[r2SCAN+rVV10] pseudomorphic Cu on fcc Co(100), 1 monolayer: work function = 4.76 eV, shortest distance between the first layer and substrate Co atoms = 2.50 angstrom, q_Bader per atom (first layer) = -0.07 e, abs(μ_spin) per atom (Hirshfeld, top layer) = 0.03 Bohr magnetons, top-layer εd relative to EF = -2.50 eV
[rev-vdW-DF2] CO(ads) on Ni(111), 0.85 nm² surface supercell (remark: a forced packing, past saturation): WF at 15.3 per nm² = 7.22 eV, mean atoms-in-molecules (Bader) net charge per adsorbate at 15.3 per square nanometre = -0.24 e